First-principles data

WC run on intermetallic RhNi (space group R-3m), same cell size and shape as CoNi finished: electronic density of states near the Fermi level (within about 0.2 eV) = 1.587 states/eV per atom, mean magnitude of the group velocity on the Fermi surface = 3.435 10⁵ m/s, largest on-site spin moment = 0.000 Bohr magnetons
rSCAN run on intermetallic Mg2TlAl (space group F-43m), same cell size and shape as Mg2TlIn finished: electronic density of states near the Fermi level (within about 0.2 eV) = 0.405 states/eV per atom
r²SCAN run on tantalum ruthenium boride Ta3Ru5B2 (space group P4/mbm), uniaxial ε_[110] = -3.6%, ε_⊥ = 0 finished: electronic density of states near the Fermi level (within about 0.4 eV) = 0.222 states/eV per atom
MACE-MPA-0 (machine-learned potential) run on O3-type NaCrS2 (space group R-3m), -1% biaxial strain in the (0001) plane (remark: without LO-TO splitting) finished: ω_max(Γ) = 304 cm⁻¹